## VO(OH) [Pc]
r2SCAN+D4 results
ρ: 4.25 g/cc
energy above the convex hull of competing phases: 17 meV atom⁻¹
measured: VO(OH) (montroseite, Pnma): density 4 g/cm³

## La2PdSn4 [Amm2]
r2SCAN results
ρ: 7.42 g/cc
energy above the convex hull of competing phases: 8 meV atom⁻¹
atomization energy per atom: 4.37 eV per atom
D(E_F): 0.38 per eV per atom

## B4Co4Gd [P4_2/nmc, no. 137]
r2SCAN results
ρ: 8.29 g/cc
energy above the convex hull of competing phases: 22 meV atom⁻¹
atomization energy per atom: 5.69 eV per atom
D(E_F): 0.29 per eV per atom

## infinite-layer LaNiO2
r2SCAN results
ρ: 7.26 g/cc
energy above the convex hull of competing phases: 145 meV atom⁻¹
atomization energy per atom: 6.02 eV per atom
D(E_F): 0.10 per eV per atom